Computed values

Q: What does r²SCAN+U give for PuFr$_{2}$Cl$_{6}$ (P-3m1, #164)?
A: The calculated bandgap is 1.7 eV.